Formula & Space group & System & Theory & Remark & Result \\
\hline
wurtzite ZnO & P63mc & Sn on Zn's site next to a vacancy of Zn, charge +1, spin 1/2, about C1 symmetry, nucleus: Zn with 4 O at 1.93 to 2.00 Å, 2.0 Å from the atom with the most spin & r2SCAN on HSE06 geometries & - & quadrupole coupling eQVzz/h of ⁶⁷Zn 14.4 MHz; net spin on the atom (in its Voronoi cell) 0.011 electrons \\
InGaZnO4 & P2/m & Sn on In's site next to a vacancy of Ga, Ga and Zn ordered in rows, charge -1, spin 1/2, on the In site with 6 O at a mean 2.19 Å, about C1 symmetry, nucleus: Zn with 4 O at 1.94 to 2.00 Å, 1.97 Å from the atom with the most spin & DFT-HSE06 & the sign means little, as η is near 1 & quadrupole coupling eQVzz/h of ⁶⁷Zn 10.9 MHz; field-gradient asymmetry η 0.92 \\
diamond cubic Si & Fd-3m & complex formed by substitutional Zn and substitutional C (ZnSi–CSi), charge 0, spin 1, about C3v symmetry, nucleus: Zn with 1 C at 2.08 Å and 3 Si at 2.55 to 2.56 Å, part of the defect, 2.55 Å from the atom with the most spin & DD-PBE0 on HSE06 geometries & - & quadrupole coupling eQVzz/h of ⁶⁷Zn -31.9 MHz; net spin on the atom (in its Voronoi cell) 0.205 electrons \\
corundum (Al2O3) & - & Al-site Zn (ZnAl), charge +1, spin 1, about C3 symmetry, nucleus: Zn with 6 O at 1.93 to 2.08 Å, part of the defect, 2.08 Å from the atom with the most spin & DFT-HSE06 & - & quadrupole coupling eQVzz/h of ⁶⁷Zn 8.84 MHz; field-gradient asymmetry η 0.00; net spin on the atom (in its Voronoi cell) 0.170 electrons; net s spin on the atom (in its PAW sphere) -0.032 electrons; net p spin on the atom (in its PAW sphere) -0.039 electrons; net d spin on the atom (in its PAW sphere) 0.242 electrons \\
sinoite (Si2N2O) & - & Si-site Zn (ZnSi), charge -1, spin 1/2, about C1 symmetry, nucleus: Zn with 1 O at 1.85 Å and 3 N at 1.91 to 2.03 Å, part of the defect, 2.03 Å from the atom with the most spin & DD-PBE0 on HSE06 geometries & - & quadrupole coupling eQVzz/h of ⁶⁷Zn 30.8 MHz; net spin on the atom (in its Voronoi cell) 0.013 electrons \\